Calculated properties

* Sr$_{4}$Ag(010) surface in Fdd2, 11.3 Å film: EV93 electronic DOS in a window of about ±0.2 eV centered on the Fermi energy 1.032 states/eV per atom
* NbMnAs(10$\bar{1}$0) surface in P$\bar{6}$2m, 11.1 Å film: HSE12s (remark: not the ground state) electronic DOS in a window of about ±0.2 eV centered on the Fermi energy 0.387 states/eV per atom, near-E$_{F}$ spin polarization 14.30 %, maximum site-projected spin moment 4.178 Bohr magnetons